Simulation summary

gas-phase electron-impact dissociative ionization e + SnCl2(NH3) → SnCl2⁺ + NH3 + 2e
functional: r2SCAN-D4//ωB97X-D3(BJ)
remark: not checked against measurements
reaction threshold energy from thermochemistry at 0 K: 10.75 eV

F⁻ + SiFBr2⁺ ion-pair channel of gas-phase SiF2Br2 under electron impact
functional: r2SCAN-D4//ωB97X-D3(BJ)
remark: not checked against measurements
reaction threshold energy from thermochemistry at 0 K: 11.19 eV

the gas-phase dissociative ionization e⁻ + SiMe3(NCO) → SiMe3 + NCO⁺ + 2 e⁻
functional: B2GP-PLYP-D3(BJ)//ωB97X-D3(BJ)
remark: not checked against measurements
reaction threshold energy from thermochemistry at 0 K: 17.17 eV

gas-phase dissociative ionization e⁻ + Hf(MeCp)Me → HfMe⁺ + MeCp + 2 e⁻
functional: B2GP-PLYP-D3(BJ)//ωB97X-D3(BJ)
remark: not checked against measurements
reaction threshold energy from thermochemistry at 0 K: 10.79 eV